DFT results

When the reaction [CHO2]* + Hf(NMe2)4 → NMe2* + [CHO2]Hf(NMe2)3 (Hf(NMe2)4 = tetrakis(dimethylamido)hafnium) at a full inhibitor layer of HCOOH (bound by HCOOH + OH* → CHO2* + H2O; 4.1 per nm²), less one molecule per cell, on amorphous SiO<sub>2</sub> with 4.1×10¹⁴ OH/cm² (surface cell area 1.45 nm², p = 10 Pa) is calculated with transition-state theory on rev-vdW-DF2//r2SCAN+rVV10 (remark: not checked against measurements; a higher saddle may lie on the way; one patch of a glass that a learned potential made; the slab has a lower form; with estimated vibrations), the log10 of the net rate per site in s⁻¹ at 150 °C, for this reaction in the absence of competing ones is -8.0, the log10 of the net rate per site in s⁻¹ at 250 °C, for this reaction in the absence of competing ones is -7.5 and the log10 of the net rate per site in s⁻¹ at 350 °C, for this reaction in the absence of competing ones is -7.1.

We ran HSE06 (partly with r2SCAN force constants) + T-matrix and Boltzmann transport on Al incorporated on the Mg sublattice (AlMg) in magnesium oxide ([defect] = 1×10²⁰ cm⁻³, q = +1, ignoring scattering from mobile carriers) (remark: the same calculation in r2SCAN missed its lab check on dopants that give free carriers; the defect's scattering is probably a little low) and found that its reduction in lattice thermal conductivity at 300 K is 8.3 % and its extra thermal resistivity at T = 300 K is 1.6 m K/kW.

When the reaction O(g) → O(surface) on Si0.5Ge0.5(100)-(2×1), with one Cl on each dimer atom, after adsorbing 1.6 O per nm² (1.23 nm² cell) is calculated with r2SCAN+rVV10 (remark: this method missed its lab check on metals; a rebuilt layer, which a real surface needn't reach; one random arrangement of the alloy), the integral reaction energy at this coverage, averaged from zero coverage is -6.57 eV.

When the aqueous cleavage of the Si-Si bond of SiHF-Si on an edge of a ten-atom cage cut from silicon and capped with H, as on a (100) face (a cluster model of silicon) by water (3 further explicit waters, in pure water, associative path) is calculated with PBE0-D3(BJ)/SMD//B3LYP-D4 (remark: this method missed its lab check), the Gibbs free energy barrier at 25 °C (largest rise from the reactants or any preceding minimum) is 74.4 kJ/mol and the per-bond log10 TST rate (rate in s⁻¹) in water alone at T = 25 °C is -0.2.

When the gas-phase reaction In(OtBu)3 + H2S → In(OtBu)2(SH) + tBuOH is calculated with transition-state theory on PBE0-D3(BJ) (remark: not checked against measurements; the reactants first form a complex; the barrier from the reactants' complex may be much higher), the log10 of the rate per molecule in s⁻¹ at a co-reactant partial pressure of 100 Pa and 300 °C is 6.7 and the log10 of the rate per molecule in s⁻¹ at a co-reactant partial pressure of 100 Pa and 400 °C is 6.0.

We ran ωB97M(2)//PBE0-D3(BJ) on the gas-phase reaction IrCp(C2Me2)(CO) → IrCp(CO) + butyne (C2Me2: 2-butyne, butyne: 2-butyne) (remark: not checked against measurements; a ground state's spin is unsure) and found that its DH_298 (bond dissociation enthalpy) is 255.5 kJ/mol.

When HCOOH bound to hydroxylated monoclinic ZrO<sub>2</sub>(-111), areal density of bridging OH 4.5/nm² (coverage 0.75 per nm², reacted: split into CHO2 (on Zr) and H (on O), 1 O-H bond opened) is calculated with HSE06-D3//r2SCAN+rVV10 (remark: not checked against measurements; other products may be lower), the adsorption energy of the reacted state relative to the gas-phase molecule (negative if exothermic) is -2.32 eV.

When loss of one H atom from adsorbed CH<sub>2</sub>NH<sub>2</sub> to the surface, forming CHNH<sub>2</sub>* and H*, on Si-terminated NiSi<sub>2</sub>(111) is calculated with RPBE//rev-vdW-DF2 (remark: not checked against measurements), the Δ<sub>r</sub>E for separately adsorbed species is 0.71 eV.

When W in an interstitial position (W<sub>i</sub>) in o-hafnium oxide [#29] (lowest-energy structure on the migration pathway) is calculated with DFT (PBEsol) (remark: not checked against measurements), the relaxation volume of the defect with charge +2, electron chemical potential at the VBM is 16.0 Å3 and the defect relaxation volume in charge state +2 at E<sub>F</sub> = E<sub>CBM</sub> is 19.6 Å3.

We ran DFT (PBEsol) on SrTiO<sub>3</sub> (perovskite, 4 f.u.) with Ga-for-Ti substitution (×2) and O vacancy (×1) (lowest arrangement found, stress-free, space group Amm2, pseudocubic axes a ≤ b ≤ c) (remark: not checked against measurements; omits the quantum motion that keeps real SrTiO3 non-polar; includes local shifts around the defects) and found that its average polar shift of Ti in the a direction is 0.000 angstrom, its average polar displacement of Ti along b is 0.000 angstrom and its mean polar off-centring of titanium along the c axis is 0.069 angstrom.

When the removal of one surface atom as NH3(g) on rearranged form of amorphous Si3N4 with NH2 and NH, after adsorbing 0.9 HF per nm² (1.16 nm² cell) is calculated with RPBE//r2SCAN+rVV10 (remark: not checked against measurements; a rebuilt layer, which a real surface needn't reach; an upper bound; one patch of a glass that a learned potential made), the ΔE<sub>removal</sub> at the most favorable site found, with any ligands drawn from the surface is 2.50 eV.

When loss of one H atom from adsorbed CH<sub>2</sub>OH to the surface, forming HCHO* and H*, on Si-terminated TaSi<sub>2</sub>(10-12) is calculated with harmonic transition-state theory on rev-vdW-DF2 (remark: this method missed its lab check on barriers; the surface itself rearranges), the log10 of the reverse rate constant in s⁻¹ at 300 °C, per site at unit coverages is 1.8.

When a Ga atom (bonded to 5 O; 3.99 Å from the defect) at interstitial H (charge +1; as a hydroxyl; nearest metals Ga at 2.4 Å, Ga at 2.5 Å, In at 2.5 Å, Ga at 2.8 Å and Ga at 2.9 Å) in amorphous In-Ga oxide (In:Ga = 1:5) is calculated with DFT (r2SCAN) (remark: such values missed their lab check; a learned potential made the glass), the ⁷¹Ga C_Q is -15.9 MHz and the quadrupole asymmetry parameter η is 0.13.

When the N self-interstitial (N<sub>i</sub>) in aluminum nitride (charge 0, spin 1/2, about Cs symmetry, nucleus: Al with 4 N at 1.84 to 1.88 Å, 2.56 Å from the atom with the most spin, mean of 2 alike) is calculated with DD-PBE0 on HSE06 geometries, the aluminum-27 nuclear quadrupole coupling eQV_zz/h is 8.32 MHz and the net spin within the atom's Voronoi cell is 0.022 electrons.

We ran RPBE on r2SCAN+rVV10 geometries on a shorted capacitor of wurtzite Al0.67Sc0.33N (0001) between Ti-ended TiN(111) electrodes (8 cation planes thick, ordered alloy with zigzag chains of the rarer cation, rock-salt TiN strained to fit the film, abrupt single-domain model, with 1 N added for each outermost cation at its top interface, at the top electrode) (remark: the same calculation in r2SCAN+rVV10 missed its lab check; the electrode is strained by up to 5.6%; an electrode reconstructed; includes any change in the interface's bonding) and found that its switching-induced shift of the electron injection barrier (P away from minus toward the electrode) is 0.07 eV.

When O_i in amorphous InGaZnO<sub>4</sub> generated with a cooling rate of 270 K/ps (at a site where it rests at charge 0 as a peroxide ion, with O bonded to In at 2.18 Å, In at 2.21 Å, and O bonded to In at 2.11 Å) is calculated with hybrid DFT (HSE06) (remark: a learned potential made the glass; not checked against measurements, and a related check on crystals missed; one site in one model), the (0/2-) CTL above the VBM is 1.75 eV.

When W-doped SnO<sub>2</sub> (P42/mnm, 3.12% of Sn sites substituted, 8.6×10²⁰ cm⁻³) (periodic neutral impurities, r2SCAN lattice of the undoped host, spin-orbit coupling neglected) is calculated with LAK on r2SCAN geometries (remark: not checked against measurements; one dopant per cell can't show mixed charge states), the number of free electrons per dopant atom is 1.

When interstitial H next to interstitial H in alpha-Al2O3 [R-3c] (charge 0, Ci symmetry, local vibrational mode: the 2nd highest of 5, mainly a rattling of the whole H2 molecule) is calculated with PBEsol at r2SCAN's lattice, the harmonic wavenumber is 1266 cm⁻¹.

We ran optB88-vdW//rev-vdW-DF2 on the elementary step CCHCHCCHC* → CHCCHCHC* + C* on the Si termination of C49-TiSi<sub>2</sub>(021) in the a < c < b cell setting (remark: not checked against measurements) and found that its Δ<sub>r</sub>E for separately adsorbed species is -0.21 eV.

When the etch step (*Si)2SiF2 + HF(g) + HF(g) → (*Si)SiF3 + *SiH + HF(g) (HF breaking the Si-Si back bond, with a second HF as the proton's relay; once the site has reacted with 1 HF) on Si(111) with every top Si atom bearing a single H (in-plane supercell area: 1.15 nm2) is calculated with RPBE//r2SCAN+rVV10 (remark: not checked against measurements), the ΔE<sub>co</sub>-ads of the two molecules prior to reaction (negative means binding) is -0.27 eV, the reaction energy ΔE = E(separated products) − E(separated reactants) is -0.74 eV, the ΔE<sub>rxn</sub> (separated reactants → adsorbed products, before desorption) is -0.75 eV and the desorption energy of the volatile product is 0.01 eV.

We ran rev-vdW-DF2 on r2SCAN+rVV10 geometries on one Fe atom on free-standing monolayer 1H-MoTe2 with two Te vacancies, one in each face and as close as they can be (remark: not checked against measurements; leaving the opening costs more) and found that its cross-layer diffusion barrier starting at the landing site is 0.70 eV.

When an excess nitrogen atom in a-Ta<sub>4</sub>N<sub>5</sub> (in one cell, at the most stable site, with nearby atoms Ta 2.11, Ta 2.15, Ta 2.17, Ta 2.19, Ta 2.32 Å away) is calculated with DFT (r2SCAN) (remark: a most stable site has a host atom moved to another place, and a lower one may have been missed; a learned potential made the glass), the N Bader charge is -1.65 e, the approximate partial volume of N is 2.0 Å3 and the max. host atom displacement (N moves most) is 2.51 angstrom.

When an O vacancy in amorphous In-Ga oxide (In:Ga = 2:1) is calculated with hybrid DFT (HSE06) (remark: a learned potential made the glass; not checked against measurements; the RPA puts such levels lower in energy; leaves out sites that trap nothing; some of its traps are shallow in r2SCAN, and may ionise in a larger cell), the σ of ε(+2/0) over sites is 0.32 eV, the standard deviation of the (+2/0) charge transition level over sites, after any downhill hop in each charge state is 0.28 eV and the standard deviation among sites of the +2/0 charge transition level, both charge states confined to one site is 0.35 eV.

When the gas-phase reaction Sn(NEt2)4 → Sn(NHEt)(NEt2)3 + C2H4 is calculated with r2SCAN-D4//PBE0-D3(BJ) (remark: not checked against measurements), the ΔH<sub>rxn</sub> at 298 K is 76.1 kJ/mol.